With DFT (PBEsol), we obtain for TiTaC(11-20) in P3m1, trigonal (6.1 Å film) a surface energy of 3.32 J/m2.

With EAM (force field), we obtain for AgAl(11-20) in R-3m, rhombohedral (8.7 Å film) a surface energy of 1.12 J/m2.

With DFT (PBEsol), we obtain for the (001) surface of AgReO4 in I41/a (11.6 Å film) (remark: doubtful: it includes the strain energy of another functional's geometry) a surface energy of 0.33 J/m2.

Calculations on In<sub>5</sub>P<sub>2</sub>As<sub>2</sub>Sb(1 0 0) in I-4m2, tetragonal (8.6 Å film) with DFT-LDA yield a surface energy of 0.63 J/m2.

Calculations on LaMn<sub>2</sub>Si<sub>2</sub>(1 0 1) in I4/mmm, tetragonal (3.7 Å film) with DFT-LDA (remark: doubtful: it includes the strain energy of another functional's geometry) yield a surface energy of 2.09 J/m2.

With DFT-LDA, we obtain for TiSi(1 0 0) in Cmmm, orthorhombic (3.6 Å film) (remark: doubtful: it includes the strain energy of another functional's geometry) a surface energy of 2.07 J/m2.

Calculations on the (100) surface of VTaO4 in I-4m2 (5.8 Å film) with r2SCAN+rVV10 (remark: doubtful: it includes the strain energy of another functional's geometry) yield a surface energy of 1.42 J/m2.

Calculations on Nb<sub>6</sub>AsP<sub>5</sub>(0 1 0) in Imm2, orthorhombic (5.0 Å film) with DFT (PBEsol) yield a surface energy of 2.94 J/m2.

With SevenNet-l3i5 (machine-learned potential), we obtain for the (010) surface of K2BiSbTe4 in C2/m (8.9 Å film) a surface energy of 0.16 J/m2.

With PBEsol+D3(BJ), we obtain for Zn<sub>3</sub>SSe<sub>2</sub>(11-20) in P3m1, trigonal (8.0 Å film) (remark: doubtful: it includes the strain energy of another functional's geometry) a surface energy of 0.72 J/m2.

Calculations on a (1 1 0) slab of schiavinatoite (BNbO<sub>4</sub>) (8.7 Å film) with SevenNet-l3i5 (machine-learned potential) yield a surface energy of 1.33 J/m2.

Calculations on RuNi(10-10) in R-3m, rhombohedral (3.7 Å film) with DFT (PBE) (remark: doubtful: it includes the strain energy of another functional's geometry) yield a surface energy of 2.55 J/m2.

Calculations on CrB-type NbB(0 0 1) in Cmcm, orthorhombic (6.3 Å film) with DFT (PBEsol) (remark: doubtful: it includes the strain energy of another functional's geometry) yield a surface energy of 3.58 J/m2.

With DFT (PBE), we obtain for Ga<sub>2</sub>NP(11-20) in R3m, rhombohedral (5.3 Å film) a surface energy of 0.65 J/m2.

Calculations on CaAu<sub>2</sub>Cd(1 1 0) in Fm-3m, cubic (7.3 Å film) with PET-MAD-S 1.6 (machine-learned potential) yield a surface energy of 0.71 J/m2.

Calculations on marcasite-type OsP<sub>2</sub>(0 1 0) in Pnnm, orthorhombic (8.8 Å film) with DFT-LDA (remark: doubtful: it includes the strain energy of another functional's geometry) yield a surface energy of 2.30 J/m2.